Calculated properties

Na2Cu2NpS4 in C2/m was studied in DFT (r2SCAN), where its energy above the convex hull equals 0.0 meV/atom, its cohesive energy equals 4.15 eV per atom and its ρ equals 4.98 g/cm3. K2Zn5P4 in Cmcm was studied in hybrid DFT (HSE06), where its calculated E_gap equals 1.67 eV. Within DFT (r2SCAN), Gd2Ge2O7 in P41212 is found to have a B/G ratio of 2.63, a longitudinal sound velocity of 5.80 km s⁻¹, a S-wave velocity VS of 2.91 km s⁻¹, a vm of 3.27 km s⁻¹, a Debye characteristic temperature of 408 K and a minimum lattice thermal conductivity κ_min of 1.1 W m-1 K-1. Sc4Ni2GaGe4 in C2/m was studied in DFT (r2SCAN), where its interband contribution to ε2 at 0.5 eV equals 47, its interband contribution to ε2 at 0.75 eV equals 26, its interband contribution to ε2 at 1 eV equals 29, its interband contribution to ε2 at 1.25 eV equals 29, its interband contribution to ε2 at 1.5 eV equals 24 and its interband contribution to ε2 at 2 eV equals 21. Sr2GaSi2 in C2/m was studied in DFT (r2SCAN), where its maximum ρλ over the transport axes equals 70.9 ×10⁻¹⁶ Ω m². Within DFT (r2SCAN), CaMgPt2Al in I-4m2 is found to have a shear modulus of 29.2 GPa, a modulus of elasticity of 79.8 GPa, a Poisson ratio of 0.36, a ρ of 8.22 g/cm3, a bulk modulus (K) of 95.4 GPa and a universal anisotropy of 0.23. La6CS5 in C2/m was studied in DFT (r2SCAN), where its second-order elastic constant C46 equals 23.9 GPa. Within DFT (r2SCAN), YScAl6 in P-6m2 is found to have an average interband contribution to Im(ε) in the 800–2500 nm range of 33. YRu2 in Fd-3m was studied in DFT (r2SCAN), where its average QTAIM charge of Y equals 1.62 e and its average QTAIM charge of Ru equals -0.81 e. LiTl2PaSe4 in P2/m was studied in r2SCAN+rVV10, where its cell volume per atom equals 27.4 Å3/atom. Within DFT (r2SCAN), BaAu4In2Al in R-3m is found to have a maximum ρλ over the transport axes of 60.6 ×10⁻¹⁶ Ω m². Within DFT (r2SCAN), Fe4CoIr in C2/m is found to have a total magnetic moment per atom of 2.39 μ_B/atom.